Q: What does r2SCAN give for CaY5P4 (P-3m1) (remark: the magnetic order is undecided)?
A: The maximum on-site magnetic moment is 0.06 μB, the volume magnetization μ_0M is 0.00 T, the Fermi-level spin polarization magnitude is 0.0 % and the min(E_non-FM) − E_FM is 1 meV per magnetic atom.

Task: estimate the r2SCAN result for N2SnTa (No. 194) (remark: the magnetic order is undecided).
Answer: maximum on-site magnetic moment 0.21 μB and Fermi-level spin polarization magnitude 4 %

Q: What does r2SCAN+rVV10 give for KMn4As3 (R-3m)?
A: The maximum on-site magnetic moment is 4.09 μB, the volume magnetization μ_0M is 0.00 T and the min(E_non-FM) − E_FM is -311 meV per magnetic atom.

Q: What does r2SCAN+U give for Li6V9O8(PO4)4 (P-3m1) (remark: the magnetic order is undecided)?
A: The maximum on-site magnetic moment is 2.15 μB, the volume magnetization μ_0M is 0.20 T and the min(E_non-FM) − E_FM is -161 meV per magnetic atom.

Task: estimate the r2SCAN+rVV10 result for KMn2PSe (No. 107).
Answer: maximum on-site magnetic moment 3.85 μB, volume magnetization μ_0M 0.00 T and min(E_non-FM) − E_FM -503 meV per magnetic atom

Task: estimate the r2SCAN result for C2UZr (No. 166).
Answer: maximum on-site magnetic moment 0.84 μB, volume magnetization μ_0M 0.00 T, Fermi-level spin polarization magnitude 0.0 % and min(E_non-FM) − E_FM -21 meV per magnetic atom

Q: What does r2SCAN+U give for wurtzite CoO?
A: The maximum on-site magnetic moment is 2.46 μB, the volume magnetization μ_0M is 0.00 T and the min(E_non-FM) − E_FM is -56 meV per magnetic atom.
In experiments on CoO (rock salt, Fm-3m), the ordered moment is 3.8 μB (for Co).

Task: estimate the r2SCAN result for NiY3 (No. 62).
Answer: maximum on-site magnetic moment 0.08 μB, volume magnetization μ_0M 0.08 T, Fermi-level spin polarization magnitude 3 % and min(E_non-FM) − E_FM 7 meV per magnetic atom

Task: estimate the r2SCAN result for ZrSb (Cmcm) (remark: the magnetic order is undecided).
Answer: maximum on-site magnetic moment 0.08 μB, volume magnetization μ_0M 0.03 T, Fermi-level spin polarization magnitude 28 % and min(E_non-FM) − E_FM 0.0 meV per magnetic atom

Task: estimate the r2SCAN result for Cl2NaO5Os2 (No. 139).
Answer: maximum on-site magnetic moment 0.64 μB, volume magnetization μ_0M 0.00 T, Fermi-level spin polarization magnitude 0.0 % and min(E_non-FM) − E_FM -51 meV per magnetic atom

Q: What does r2SCAN give for N3Ta2V (No. 143) (remark: the magnetic order is undecided)?
A: The maximum on-site magnetic moment is 0.23 μB, the volume magnetization μ_0M is 0.00 T, the Fermi-level spin polarization magnitude is 0.0 % and the min(E_non-FM) − E_FM is -1 meV per magnetic atom.

Task: estimate the r2SCAN+D4 result for VO(OH) (Pmn21).
Answer: maximum on-site magnetic moment 1.54 μB, volume magnetization μ_0M 0.72 T, Fermi-level spin polarization magnitude 100 % and min(E_non-FM) − E_FM 22 meV per magnetic atom

Q: What does r2SCAN give for FeN4 (Fd-3m)?
A: The maximum on-site magnetic moment is 2.33 μB, the volume magnetization μ_0M is 0.14 T, the Fermi-level spin polarization magnitude is 100 % and the min(E_non-FM) − E_FM is 93 meV per magnetic atom.

Q: What does r2SCAN give for Pd2Yb (No. 227) (remark: the magnetic order is undecided)?
A: The maximum on-site magnetic moment is 0.24 μB, the volume magnetization μ_0M is 0.00 T, the Fermi-level spin polarization magnitude is 0.0 % and the min(E_non-FM) − E_FM is -1 meV per magnetic atom.

Q: What does r2SCAN give for B4CrZr (No. 65)?
A: The maximum on-site magnetic moment is 1.30 μB, the volume magnetization μ_0M is 0.00 T, the Fermi-level spin polarization magnitude is 0.0 % and the min(E_non-FM) − E_FM is -27 meV per magnetic atom.

Q: What does r2SCAN give for DyNaPb2 (No. 123) (remark: 4f moments left out; the magnetic order is undecided)?
A: The maximum on-site magnetic moment is 0.15 μB, the volume magnetization μ_0M is 0.02 T, the Fermi-level spin polarization magnitude is 2 % and the min(E_non-FM) − E_FM is 3 meV per magnetic atom.